Computed values

Fe1 Ni1 Pd14 [Amm2] by r²SCAN → net magnetization 0.46 T, spin polarization at the Fermi level -72 %